[rev-vdW-DF2] SiH3CH3 adsorbed on Si-terminated C54-TiSi2(111) precovered with 3.7 N(CH3)2 per nm², 1.36 nm² cell: C–H bond length in the adsorbate = 1.10 Å, C–Si bond length in the adsorbate = 1.88 Å, Si–H bond length in the adsorbate = 1.49 Å
[rev-vdW-DF2] SiH3CH3 adsorbed on Si-terminated PtSi(011) (axes b < a < c) precovered with 3.8 CH2CHCH2 per nm², periodic surface cell of 1.58 square nanometres: C–H bond length in the adsorbate = 1.10 Å, C–Si bond length in the adsorbate = 1.88 Å, longest Si-H bond length in the adsorbate = 1.50 Å
[rev-vdW-DF2] Rh(C2H4)2(acac) adsorbed on the Rh(100) surface, acac: acetylacetonate: C–H bond length in the adsorbate = 1.19 Å, longest Rh-O bond length in the adsorbate = 2.24 Å, longest C-O bond length in the adsorbate = 1.38 Å
[rev-vdW-DF2] CH4 adsorbed on Si-terminated NbSi2(10-12) precovered with 3.9 Cl per nm², 1.53 nm² cell: C–H bond length in the adsorbate = 1.10 Å